{"compound": "gas-phase dissociative ionization e⁻ + Sn(allyl)Me3 → SnMe3 + allyl⁺ + 2 e⁻", "method": "PBE0-D3(BJ)//ωB97X-D3(BJ)", "remark": "not checked against measurements", "thermochemical threshold energy at 0 K [eV]": 10.41}
{"compound": "electron-attachment-induced fragmentation of vapor-phase ZnCl(OH) into Zn(OH)⁻ and neutral Cl", "method": "r2SCAN-D4//ωB97X-D3(BJ)", "remark": "not checked against measurements", "thermochemical threshold energy at 0 K [eV]": 2.98}
{"compound": "the gas-phase ion-pair formation e⁻ + ZrF3(NH2) → ZrF2(NH2)⁺ + F⁻ + e⁻", "method": "B2GP-PLYP-D3(BJ)//ωB97X-D3(BJ)", "remark": "not checked against measurements", "thermochemical threshold energy at 0 K [eV]": 10.39}
{"compound": "the gas-phase ion-pair formation e⁻ + SnMeBr → SnMe⁺ + Br⁻ + e⁻", "method": "r2SCAN-D4//ωB97X-D3(BJ)", "remark": "not checked against measurements", "thermochemical threshold energy at 0 K [eV]": 7.05}
{"compound": "gas-phase ion-pair formation e⁻ + nPrOH → CH3CH2CHOH⁺ + H⁻ + e⁻", "system": "parent molecule: 1-propanol", "method": "ωB97M-V//ωB97X-D3(BJ)", "remark": "not checked against measurements", "thermochemical threshold energy at 0 K [eV]": 9.66}
{"compound": "gas-phase dissociative electron attachment e⁻ + Ge(NMe2)2 → Ge(NMe2)⁻ + NMe2", "method": "r2SCAN-D4//ωB97X-D3(BJ)", "remark": "not checked against measurements; a ground state's spin is unsure", "thermochemical threshold energy at 0 K [eV]": 2.24}
{"compound": "Br⁻ + IrClBr⁺ ion-pair channel of gas-phase IrClBr2 under electron impact", "method": "ωB97M-V//ωB97X-D3(BJ)", "remark": "not checked against measurements; a ground state's spin is unsure", "thermochemical threshold energy at 0 K [eV]": 8.49}
{"compound": "gas-phase dissociative electron attachment e⁻ + HCOF → FCO⁻ (much stretched) + H", "method": "ωB97M-V//ωB97X-D3(BJ)", "remark": "not checked against measurements", "thermochemical threshold energy at 0 K [eV]": 1.92}
{"compound": "process e⁻ + Ru(OH)4 → Ru(OH)3⁻ + OH (DEA, gas phase)", "method": "B2GP-PLYP-D3(BJ)//ωB97X-D3(BJ)", "remark": "not checked against measurements; a ground state's spin is unsure", "thermochemical threshold energy at 0 K [eV]": 1.48}
{"compound": "gas-phase ion-pair formation e⁻ + GaH3(thf) → GaH2(thf)⁺ + H⁻ + e⁻", "system": "thf: tetrahydrofuran", "method": "ωB97M-V//ωB97X-D3(BJ)", "remark": "not checked against measurements", "thermochemical threshold energy at 0 K [eV]": 7.96}
{"compound": "gas-phase ion-pair formation e⁻ + CrO2Me2 → Cr(O)Me2⁺ + O⁻ + e⁻", "method": "r2SCAN-D4//ωB97X-D3(BJ)", "remark": "not checked against measurements; the double hybrid and the other functionals disagree", "thermochemical threshold energy at 0 K [eV]": 12.50}
{"compound": "H⁻ + SnBr2⁺ ion-pair channel of gas-phase SnHBr2 under electron impact", "method": "r2SCAN-D4//ωB97X-D3(BJ)", "remark": "not checked against measurements", "thermochemical threshold energy at 0 K [eV]": 9.87}
{"compound": "the gas-phase dissociative ionization e⁻ + nPrSH → C2H5⁺ + CH2SH + 2 e⁻", "system": "parent molecule: 1-propanethiol", "method": "ωB97M-V//ωB97X-D3(BJ)", "remark": "not checked against measurements", "thermochemical threshold energy at 0 K [eV]": 11.48}
{"compound": "dipolar dissociation (DD) of an isolated AlCl2(NSi2H6) molecule by electron impact to give AlCl2⁻ and isomerized NSi2H6⁺", "method": "B2GP-PLYP-D3(BJ)//ωB97X-D3(BJ)", "remark": "not checked against measurements", "thermochemical threshold energy at 0 K [eV]": 8.31}
{"compound": "non-resonant production of the fragment ion pair Cu⁻ + C2H4⁺ by electron impact on gaseous Cu(C2H4)", "method": "r2SCAN-D4//ωB97X-D3(BJ)", "remark": "not checked against measurements", "thermochemical threshold energy at 0 K [eV]": 9.38}
{"compound": "process e⁻ + TaCl3(OH) → TaCl3⁻ + OH (DEA, gas phase)", "method": "r2SCAN-D4//ωB97X-D3(BJ)", "remark": "not checked against measurements; a ground state's spin is unsure", "thermochemical threshold energy at 0 K [eV]": 3.60}
{"compound": "NbO + O⁺ + 2e⁻ channel in the electron ionization of gas-phase NbO2", "method": "ωB97M-V//ωB97X-D3(BJ)", "remark": "not checked against measurements", "thermochemical threshold energy at 0 K [eV]": 20.16}
{"compound": "gas-phase dissociative electron attachment e⁻ + Rh(Me-amd)(cod) → Rh(cod) + Me-amd⁻", "system": "Me-amd: N,N'-dimethylacetamidinato, cod: 1,5-cyclooctadiene", "method": "B2GP-PLYP-D3(BJ)//ωB97X-D3(BJ)", "remark": "not checked against measurements", "thermochemical threshold energy at 0 K [eV]": 2.37}
{"compound": "the gas-phase ion-pair formation e⁻ + Co(CO)(NO)(SMe2) → Co(CO)(NO)⁻ + Me2S⁺ + e⁻", "method": "B2GP-PLYP-D3(BJ)//ωB97X-D3(BJ)", "remark": "not checked against measurements", "thermochemical threshold energy at 0 K [eV]": 8.55}
{"compound": "the gas-phase dissociative electron attachment e⁻ + 4-MeC6H4NH2 → C7H8N⁻ (SMILES Cc1ccc([NH])cc1) + H", "system": "parent molecule: 4-methylaniline", "method": "CCSD(T)//ωB97X-D3(BJ)", "remark": "not checked against measurements", "thermochemical threshold energy at 0 K [eV]": 2.32}
{"compound": "gas-phase dissociative electron attachment e⁻ + NiCl2(py) → NiCl(py)⁻ + Cl", "system": "py: pyridine", "method": "B2GP-PLYP-D3(BJ)//ωB97X-D3(BJ)", "remark": "not checked against measurements", "thermochemical threshold energy at 0 K [eV]": 1.93}
{"compound": "the gas-phase ion-pair formation e⁻ + MoCpBr2 → MoCpBr⁺ + Br⁻ + e⁻", "method": "r2SCAN-D4//ωB97X-D3(BJ)", "remark": "not checked against measurements", "thermochemical threshold energy at 0 K [eV]": 6.62}
{"compound": "the gas-phase dissociative electron attachment e⁻ + V(OMe)4 → V(OMe)3⁻ + OCH3", "method": "B2GP-PLYP-D3(BJ)//ωB97X-D3(BJ)", "remark": "not checked against measurements", "thermochemical threshold energy at 0 K [eV]": 3.05}
{"compound": "gas-phase dissociative ionization e⁻ + B(OMe)2 → B(OMe)⁺ + OCH3 + 2 e⁻", "method": "PBE0-D3(BJ)//ωB97X-D3(BJ)", "remark": "not checked against measurements", "thermochemical threshold energy at 0 K [eV]": 12.54}